First-principles data

interstitial O in amorphous In-Ga-Zn-O with an In:Ga:Zn atomic ratio of 4:1:1, at a site where it rests at charge 0 as a peroxide ion, with O bonded to Ga at 2.00 Å, In at 2.26 Å, Zn at 2.30 Å, and O bonded to Zn at 1.99 Å, Ga at 2.03 Å, In at 2.28 Å by HSE06 (remark: a learned potential made the glass; not checked against measurements, and a related check on crystals missed; the RPA puts such levels lower in energy; one site in one model; includes a lasting rearrangement of the glass) → (0/2-) level's depth below the conduction band minimum 1.04 eV
an O vacancy in amorphous In-Sn oxide (In:Sn = 9:1), mean over 5 sites with 3 In + 1 Sn around the O site by HSE06 (remark: a learned potential made the glass; not checked against measurements; the RPA puts such levels lower in energy; some of its traps are shallow in r2SCAN, and may ionise in a larger cell; leaves out sites that trap nothing; at some sites another trap is over 1 eV lower) → depth of the ε(+2/0) transition level below the CBM, after any downhill hop at each charge -0.95 eV
O_i in a-In2O3, at a site where it rests at charge 0 as a peroxide ion, with O bonded to In at 2.20 Å, In at 2.49 Å, In at 2.58 Å, In at 2.65 Å, and O bonded to In at 2.21 Å, In at 2.27 Å, In at 2.31 Å by HSE06 (relaxed in HSE06) (remark: a learned potential made the glass; not checked against measurements, and a related check on crystals missed; the RPA puts such levels lower in energy; one site in one model) → (0/2-) level's depth below the conduction band minimum 0.56 eV
ferroelectric LiTaO3, substitutional Mg on the Li site (Mg_Li) by DD-RSH-CAM (remark: this method missed its lab check) → (+/0) level's depth below the conduction band minimum 0.37 eV
trigonal Te, Ru interstitial defect (Ru_i) by HSE06 (remark: an unsure finite-size correction; a lower state may be missing; spin-orbit coupling matters here, and is left out; less sure for a partly filled d or f shell; a charge may not be stable; this method missed its lab check) → (2+/+) level's depth below the conduction band minimum 0.43 eV, (+/0) level's depth below the conduction band minimum 0.25 eV, (0/-) level's depth below the conduction band minimum 0.12 eV
N_O in amorphous Ga-Zn oxide (Ga:Zn = 1:2), mean over 3 sites with 2 Ga + 1 Zn around the replaced O by HSE06 (remark: a learned potential made the glass; not checked against measurements, and a related check on crystals missed; the RPA puts such levels lower in energy) → (+/-) level's depth below the conduction band minimum 1.38 eV
O interstitial in an amorphous Ga-Zn mixed oxide (Ga:Zn = 1:5 by moles of metal), at a site where it rests at charge 0 as a peroxide ion, with O bonded to Zn at 2.02 Å, Zn at 2.03 Å, Zn at 2.10 Å, and O bonded to Zn at 1.96 Å, Zn at 2.16 Å by r2SCAN (remark: a learned potential made the glass; not checked against measurements, and a related check on crystals missed; the RPA puts such levels lower in energy; one site in one model; a lower form exists; includes a lasting rearrangement of the glass) → (0/2-) level's depth below the conduction band minimum 0.93 eV
vacant O site in amorphous In–Ga–Zn oxide (In:Ga:Zn = 10:1:1), 177-atom sample no. 1 by HSE06 (remark: a learned potential made the glass; not checked against measurements; the RPA puts such levels lower in energy) → trap depth below E_C of the (+2/0) level, with the energetically preferred site taken for each charge -0.71 eV
H interstitial in an amorphous In-Mg mixed oxide (In:Mg = 5:1 by moles of metal), 145-atom sample no. 2 by HSE06 (remark: a learned potential made the glass; not checked against measurements; the RPA puts such levels lower in energy) → +1/-1 charge-state transition level measured downward from the CBM (each charge at its preferred site, non-hydride configurations excluded at -1) -1.24 eV, trap depth below E_C of the (+1/-1) level, with the energetically preferred site taken for each charge -0.80 eV
O interstitial in an amorphous In-Ga mixed oxide (In:Ga = 3:1 by moles of metal), at a site where it rests at charge 0 as a peroxide ion, with O bonded to Ga at 2.07 Å, In at 2.25 Å, In at 2.61 Å, and O bonded to In at 2.05 Å, In at 2.19 Å by HSE06 (remark: a learned potential made the glass; not checked against measurements, and a related check on crystals missed; the RPA puts such levels lower in energy; one site in one model; includes a lasting rearrangement of the glass) → (0/2-) level's depth below the conduction band minimum 0.58 eV
interstitial H in amorphous In-W oxide (In:W = 5:1), 165-atom sample no. 4 by HISS (remark: a learned potential made the glass; not checked against measurements) → +1/-1 charge-state transition level measured downward from the CBM (each charge at its preferred site, non-hydride configurations excluded at -1) -0.48 eV, trap depth below E_C of the (+1/-1) level, with the energetically preferred site taken for each charge -0.05 eV
O_i in a-InGaZnO4, at a site where it rests at charge 0 as a peroxide ion, with O bonded to Ga at 1.87 Å, Zn at 2.24 Å, and O bonded to Zn at 2.02 Å, Zn at 2.17 Å, In at 2.31 Å by HISS (remark: a learned potential made the glass; not checked against measurements, and a related check on crystals missed; one site in one model; includes a lasting rearrangement of the glass) → (0/2-) level's depth below the conduction band minimum 1.36 eV, (0/2-) level relative to the valence band maximum 2.19 eV